Calculated properties

HSE12s run on Cu5 Pd1 Ti1 Y1 in Pmm2, orthorhombic finished: V/N = 15 Å³/atom
MACE-MPA-0+D3(BJ) (machine-learned potential) run on La2Sc2N2O3 in Cm finished: V/N = 15 Å³/atom
PET-MAD-S 1.6+D3(BJ) (machine-learned potential) run on ZrSnS4 in Imma finished: V/N = 23 Å³/atom
r2SCAN meta-GGA run on Ba2MnO4 in I4/mmm (remark: not the ground state) finished: V/N = 15 Å³/atom